DFT results

r2SCAN+rVV10 predicts that palladium (Fm3̄m) (remark: this method wrongly makes the bulk metal magnetic) has a cohesive energy of 4.44 eV/atom. When it is measured, the cohesive energy is 93 kcal/mol (298 K).
r2SCAN+rVV10 predicts that Hf (P63/mmc) has a cohesive energy of 6.69 eV/atom. When Hf (hexagonal, P63/mmc) is measured, the cohesive energy is 6.44 eV per atom.
RPBE gives iron (Im3̄m) a cohesive energy of 4.27 eV/atom. When it is measured, the cohesive energy is 4.28 eV per atom (0 K).